compound; symmetry; case; theory; remark; result
LiTaO2; P63/mmc; O vacancy; r²SCAN with HSE06 band edges; -; "transition level above valence band (0/-1) 1.99 eV; transition level below conduction band (0/-1) 0.71 eV; transition level above valence band (-1/-2) 2.46 eV; transition level below conduction band (-1/-2) 0.24 eV"
α-GaPO₄; P3₁21; vacant oxygen site (Va_{O}), crystallographic site 6c, frac. coords. [0.09, 0.68, 0.27]; HSE06; further charges may be stable; "transition level above valence band (+2/0) 2.59 eV; transition level below conduction band (+2/0) 4.09 eV"